Simulation summary

[r²SCAN+rVV10] tetragonal SrTh2Te5 (strontium thorium telluride) (I4/mcm): total magnetic moment per atom = 0.00 μB per atom
[r2SCAN meta-GGA] Ra3Al3N5 (C2/c): total magnetic moment per atom = 0.00 μB per atom
[r2SCAN meta-GGA] cubic TiV2O4 (titanium vanadium oxide) (Fd-3m): total magnetic moment per atom = 0.00 μB per atom
[HSEsol] BaCdGa4O8 (P-31m): total magnetic moment per atom = 0.00 μB per atom
[HSE06 hybrid DFT] orthorhombic Cu2SiSe2S (Cmc21): total magnetic moment per atom = 0.00 μB per atom
[r²SCAN+rVV10] Gd2Ni2Cl (P63/mmc): total magnetic moment per atom = 0.00 μB per atom
[HSE06 hybrid DFT] tetragonal SrLa4ON4 (I4/m): total magnetic moment per atom = 0.00 μB per atom
[r2SCAN meta-GGA] hexagonal Ba3DyRuIrO9 (P63mc) (remark: 4f moments left out): total magnetic moment per atom = 0.00 μB per atom
[r2SCAN meta-GGA] tetragonal intermetallic BaCaMg (I4mm) (remark: the magnetic order is undecided): total magnetic moment per atom = 0.04 μB per atom
[r2SCAN meta-GGA] KBaBAs2O8 (Cc): total magnetic moment per atom = 0.00 μB per atom
[r²SCAN+U] AgCr3O8 (C2/m): total magnetic moment per atom = 0.00 μB per atom
[r2SCAN meta-GGA] rhombohedral intermetallic Y2AgAl3 (R-3m): total magnetic moment per atom = 0.00 μB per atom
[r2SCAN meta-GGA] orthorhombic TaPtSi (tantalum platinum silicide) (Pnma): total magnetic moment per atom = 0.00 μB per atom
[r2SCAN meta-GGA] B8 BaO: total magnetic moment per atom = 0.00 μB per atom
[r2SCAN meta-GGA] monoclinic Nd3GdAl4O12 (neodymium gadolinium aluminum oxide) (Pm) (remark: 4f moments left out; the magnetic order is undecided): total magnetic moment per atom = 0.35 μB per atom
[r²SCAN0] orthorhombic Ca3Ga4O9 (calcium gallium oxide) (Cmm2): total magnetic moment per atom = 0.00 μB per atom
[r2SCAN meta-GGA] hexagonal intermetallic Ba2Zn3Al (P-6m2) (remark: the magnetic order is undecided): total magnetic moment per atom = 0.02 μB per atom
[r²SCAN+rVV10] hexagonal CaScSbTe (P63mc): total magnetic moment per atom = 0.00 μB per atom
[r2SCAN meta-GGA] orthorhombic intermetallic AgPb4 (Ccce): total magnetic moment per atom = 0.00 μB per atom
[optB86b-vdW] TlSe-type InGaTe2 (I4/mcm): total magnetic moment per atom = 0.00 μB per atom
[HSE06 hybrid DFT] tetragonal HgBeSe2 (mercury beryllium selenide) (I-42d): total magnetic moment per atom = 0.00 μB per atom
[HSE06+D3] TaSbO4 (Pnna): total magnetic moment per atom = 0.00 μB per atom
[r2SCAN meta-GGA] BaGe2 (Pnma): total magnetic moment per atom = 0.00 μB per atom
[HSE06 hybrid DFT] monoclinic AuIn3O6 (gold indium oxide) (C2/m): total magnetic moment per atom = 0.00 μB per atom